Simulation summary

* Ge2ScY (No. 26): DFT (PBEsol) average DOS within approximately ±0.2 eV of the Fermi level 0.479 states/eV per atom, shear modulus (VRH average) 62.85 GPa, E_Hill 153.6 GPa, polycrystalline Poisson's ratio ν (Hill average) 0.222, polycrystalline longitudinal sound velocity 5.559 km/s, polycrystalline transverse sound velocity 3.323 km/s
* (100) CuGa2LaMg surface (No. 119), slab thickness = 8.5 Å: SG4 (remark: doubtful: it includes the strain energy of another functional's geometry) specific surface energy 1.18 J/m^2
* (110) MgTiZr2 surface (No. 123), slab thickness = 8.5 Å: DFT (PBEsol) average DOS within approximately ±0.2 eV of the Fermi level 1.277 states/eV per atom
* TiW2NbSe8 (P-6m2), neutral Nb-on-W antisite, 36-atom cell, from the pure elements: PET-MAD-S 1.6 (machine-learned potential) (remark: doubtful: it includes the strain energy of another functional's geometry) formation energy E_f -1.21 eV